HSE06 predicts that tetragonal ZrNbSe₄ (zirconium niobium selenide) (space group I4̄m2) (-0.5% strain applied along the [001] axis) has a density of states within about 0.2 eV of the Fermi level of 0.324 states/eV per atom.